{"compound": "MoP₂", "space_group": "Cmc2₁, #36", "system": "Se_Mo, 1 of 12 replaced", "method": "HISS", "density of states within about 0.4 eV of the Fermi level [states/eV per atom]": 0.101}
{"compound": "CaPt₃B", "space_group": "Pm, #6", "method": "LDA", "density of states within about 0.4 eV of the Fermi level [states/eV per atom]": 0.344}
{"compound": "Ti₃InO", "space_group": "Cmcm, #63", "system": "V_Ti⁰ (14-fold site), supercell size: 30 atoms", "method": "mBEEF", "density of states within about 0.4 eV of the Fermi level [states/eV per atom]": 0.691}
{"compound": "Ta₄CoP", "space_group": "P4/mcc, #124", "system": "Te_P, 1 of 4 replaced", "method": "BEEF-vdW", "density of states within about 0.4 eV of the Fermi level [states/eV per atom]": 0.726}